compound, system, functional, remark, "FS segregation energy with the solute staying at the site exposed by cleavage, substitutional site in bulk Cu as zero (negative = bound) [eV]"
Mg solute at the Σ13 (510)/[001] symmetrical tilt grain boundary of fcc Cu, 1 solute atom per 0.98 nm², r²SCAN, not checked against measurements, -0.80